Calculated properties

RPBE gives C15 Zn₂Hf a Poisson's ratio (Voigt–Reuss–Hill average) of 0.250, a longitudinal acoustic velocity (polycrystalline average) of 4.300 km s⁻¹, a polycrystalline transverse sound velocity of 2.482 km s⁻¹ and a Debye temperature from elastic constants of 319.6 K. Experimentally, Zn2Hf (Fd-3m) has a Debye temperature of 289 K (cubic Laves phase, MgCu2 type, polycrystal, calorimetric, at 0 K, zero field).